DFT results

Bi1 Na1 Zn1 [P4/nmm] by r2SCAN+rVV10 => magnetic moment 0.00 μB per atom
Ba1 Fe2 N4 Ni2 [P4/nbm] by r2SCAN => E_f -0.15 eV per atom